AuHfSi (Pnma), gold-197 Mössbauer spectra by DFT-r2SCAN → Au Mössbauer ΔE_Q 1.21 mm/s, zz component of the Au electric-field-gradient tensor in its principal axis system 11.1 ×10²¹ V/m², EFG asymmetry parameter η at the Au site 0.41
Ir₂PdZn₉ (P4/mmm), iridium-193 Mössbauer spectra by DFT-r2SCAN → Ir Mössbauer ΔE_Q -0.34 mm/s, zz component of the Ir electric-field-gradient tensor in its principal axis system -2.20 ×10²¹ V/m², EFG asymmetry parameter η at the Ir site 0.00
Au₂SbY (I4/mmm), gold-197 Mössbauer spectra by DFT-r2SCAN → Au Mössbauer ΔE_Q 0.04 mm/s
AgAuGa₂Sc₄ (R3̄m), gold-197 Mössbauer spectra by DFT-r2SCAN → Au Mössbauer ΔE_Q 0.27 mm/s, zz component of the Au electric-field-gradient tensor in its principal axis system 2.59 ×10²¹ V/m², EFG asymmetry parameter η at the Au site 0.00
AuC₂SiTi₄ (P6̄m2), gold-197 Mössbauer spectra by DFT-r2SCAN → Au Mössbauer ΔE_Q -3.68 mm/s, zz component of the Au electric-field-gradient tensor in its principal axis system -34.7 ×10²¹ V/m², EFG asymmetry parameter η at the Au site 0.00
AuPt₉Rh₂ (P4/mmm), gold-197 Mössbauer spectra by DFT-r2SCAN → Au Mössbauer ΔE_Q 0.32 mm/s, zz component of the Au electric-field-gradient tensor in its principal axis system 3.01 ×10²¹ V/m², EFG asymmetry parameter η at the Au site 0.00
BaCuIrO₅ (C2/c), iridium-193 Mössbauer spectra by DFT-r2SCAN → Ir Mössbauer ΔE_Q 1.67 mm/s, zz component of the Ir electric-field-gradient tensor in its principal axis system 9.79 ×10²¹ V/m², EFG asymmetry parameter η at the Ir site 0.81
Sr2RuIrIn4 (Amm2), 193Ir Mössbauer spectrum by DFT-r2SCAN → Ir Mössbauer ΔE_Q 1.70 mm/s, zz component of the Ir electric-field-gradient tensor in its principal axis system 10.4 ×10²¹ V/m², EFG asymmetry parameter η at the Ir site 0.62
HfRhAu2 (Cmcm), 197Au Mössbauer spectrum by DFT-r2SCAN → Au Mössbauer ΔE_Q 1.56 mm/s, zz component of the Au electric-field-gradient tensor in its principal axis system 14.7 ×10²¹ V/m², EFG asymmetry parameter η at the Au site 0.15
AuCsTe₃ (C2/c), gold-197 Mössbauer spectra by r2SCAN+rVV10 → Au Mössbauer ΔE_Q -4.51 mm/s, zz component of the Au electric-field-gradient tensor in its principal axis system -42.5 ×10²¹ V/m², EFG asymmetry parameter η at the Au site 0.01
AgAuLa₂ (Pm), gold-197 Mössbauer spectra by DFT-r2SCAN → Au Mössbauer ΔE_Q 2.15 mm/s, zz component of the Au electric-field-gradient tensor in its principal axis system 20.2 ×10²¹ V/m², EFG asymmetry parameter η at the Au site 0.12
Al₂AuTi₃ (P4/mmm), gold-197 Mössbauer spectra by DFT-r2SCAN → Au Mössbauer ΔE_Q -2.19 mm/s, zz component of the Au electric-field-gradient tensor in its principal axis system -20.6 ×10²¹ V/m², EFG asymmetry parameter η at the Au site 0.00
Pd8Au2Te (Immm), 197Au Mössbauer spectrum by DFT-r2SCAN → Au Mössbauer ΔE_Q 0.18 mm/s, zz component of the Au electric-field-gradient tensor in its principal axis system 1.60 ×10²¹ V/m², EFG asymmetry parameter η at the Au site 0.68
BaIrNiSi₂ (I4̄m2), iridium-193 Mössbauer spectra by DFT-r2SCAN → Ir Mössbauer ΔE_Q 0.47 mm/s, zz component of the Ir electric-field-gradient tensor in its principal axis system 3.04 ×10²¹ V/m², EFG asymmetry parameter η at the Ir site 0.00
Au₂In₄La₃ (C2/m), gold-197 Mössbauer spectra by DFT-r2SCAN → Au Mössbauer ΔE_Q 4.02 mm/s, zz component of the Au electric-field-gradient tensor in its principal axis system 37.7 ×10²¹ V/m², EFG asymmetry parameter η at the Au site 0.17
AgCoIrF6 (P-31c), 193Ir Mössbauer spectrum by DFT-r2SCAN → Ir Mössbauer ΔE_Q -0.75 mm/s, zz component of the Ir electric-field-gradient tensor in its principal axis system -4.87 ×10²¹ V/m², EFG asymmetry parameter η at the Ir site 0.00
Au₂La₃Zn (P4/mmm), gold-197 Mössbauer spectra by DFT-r2SCAN → Au Mössbauer ΔE_Q -0.32 mm/s, zz component of the Au electric-field-gradient tensor in its principal axis system -3.06 ×10²¹ V/m², EFG asymmetry parameter η at the Au site 0.00
AuCl₈Hg₂Rb (P1̄), gold-197 Mössbauer spectra by r2SCAN+rVV10 → Au Mössbauer ΔE_Q -0.84 mm/s, zz component of the Au electric-field-gradient tensor in its principal axis system -7.86 ×10²¹ V/m², EFG asymmetry parameter η at the Au site 0.26
AuIrZr₄ (P4/mmm), iridium-193 Mössbauer spectra by DFT-r2SCAN → Ir Mössbauer ΔE_Q -1.91 mm/s, zz component of the Ir electric-field-gradient tensor in its principal axis system -12.4 ×10²¹ V/m², EFG asymmetry parameter η at the Ir site 0.00
AlIr₂Mg₂NiZr₃ (Amm2), iridium-193 Mössbauer spectra by DFT-r2SCAN → Ir Mössbauer ΔE_Q 5.02 mm/s, zz component of the Ir electric-field-gradient tensor in its principal axis system 31.6 ×10²¹ V/m², EFG asymmetry parameter η at the Ir site 0.43
AlIr₂Mo (P4/mmm), iridium-193 Mössbauer spectra by DFT-r2SCAN → Ir Mössbauer ΔE_Q 1.82 mm/s, zz component of the Ir electric-field-gradient tensor in its principal axis system 11.8 ×10²¹ V/m², EFG asymmetry parameter η at the Ir site 0.00
AuGeTe₃Y (P2₁/m), gold-197 Mössbauer spectra by r2SCAN+rVV10 → Au Mössbauer ΔE_Q 3.22 mm/s, zz component of the Au electric-field-gradient tensor in its principal axis system 29.1 ×10²¹ V/m², EFG asymmetry parameter η at the Au site 0.51
IrRh₅V₂ (Amm2), iridium-193 Mössbauer spectra by DFT-r2SCAN → Ir Mössbauer ΔE_Q 1.21 mm/s, zz component of the Ir electric-field-gradient tensor in its principal axis system 6.93 ×10²¹ V/m², EFG asymmetry parameter η at the Ir site 0.92
Ba6AuBi2I3 (C2/m), 197Au Mössbauer spectrum by r2SCAN+rVV10 → Au Mössbauer ΔE_Q 4.93 mm/s, zz component of the Au electric-field-gradient tensor in its principal axis system 46.3 ×10²¹ V/m², EFG asymmetry parameter η at the Au site 0.13
In₂IrLaTe (P4/mmm), iridium-193 Mössbauer spectra by r2SCAN+rVV10 → Ir Mössbauer ΔE_Q 12.07 mm/s, zz component of the Ir electric-field-gradient tensor in its principal axis system 78.3 ×10²¹ V/m², EFG asymmetry parameter η at the Ir site 0.00
Au₂PdSc₈ (C2/m), gold-197 Mössbauer spectra by DFT-r2SCAN → Au Mössbauer ΔE_Q -2.01 mm/s, zz component of the Au electric-field-gradient tensor in its principal axis system -18.6 ×10²¹ V/m², EFG asymmetry parameter η at the Au site 0.33
K6AuCl5 (C2/m), 197Au Mössbauer spectrum by r2SCAN+rVV10 → Au Mössbauer ΔE_Q -0.03 mm/s, zz component of the Au electric-field-gradient tensor in its principal axis system -0.26 ×10²¹ V/m², EFG asymmetry parameter η at the Au site 0.25
AuGa₆Zn₁₂ (R3̄), gold-197 Mössbauer spectra by DFT-r2SCAN → Au Mössbauer ΔE_Q 2.91 mm/s, zz component of the Au electric-field-gradient tensor in its principal axis system 27.5 ×10²¹ V/m², EFG asymmetry parameter η at the Au site 0.00
Ir₂RuTi (P4/mmm), iridium-193 Mössbauer spectra by DFT-r2SCAN → Ir Mössbauer ΔE_Q 1.09 mm/s, zz component of the Ir electric-field-gradient tensor in its principal axis system 6.51 ×10²¹ V/m², EFG asymmetry parameter η at the Ir site 0.74
Au₄Ba₃Pd₄ (I4̄3m), gold-197 Mössbauer spectra by DFT-r2SCAN → Au Mössbauer ΔE_Q -3.31 mm/s, zz component of the Au electric-field-gradient tensor in its principal axis system -31.2 ×10²¹ V/m², EFG asymmetry parameter η at the Au site 0.00
AuN₃Ti₄ (P6₃/mmc), gold-197 Mössbauer spectra by DFT-r2SCAN → Au Mössbauer ΔE_Q -3.55 mm/s, zz component of the Au electric-field-gradient tensor in its principal axis system -33.5 ×10²¹ V/m², EFG asymmetry parameter η at the Au site 0.00
AlAu₂Mg₃Y₃ (P6̄2m), gold-197 Mössbauer spectra by DFT-r2SCAN → Au Mössbauer ΔE_Q 1.97 mm/s, zz component of the Au electric-field-gradient tensor in its principal axis system 18.6 ×10²¹ V/m², EFG asymmetry parameter η at the Au site 0.00